Simulation summary

Crystal	Case	Functional	Remark	Principal ²⁷Al hyperfine coupling of smallest magnitude [MHz]	Intermediate-magnitude principal value of the ²⁷Al hyperfine tensor [MHz]	Aluminum-27 A-tensor principal value with the largest magnitude [MHz]
2H-aluminum nitride	(Hf_Al–Ti_Al) defect complex, charge +1, spin 1/2, about Cs symmetry, nucleus: Al with 4 N at 1.87 to 1.91 Å, 2.96 Å from the atom with the most spin, mean of 2 alike	HSE	the isotropic part lacks core polarization	2.81	3.11	4.87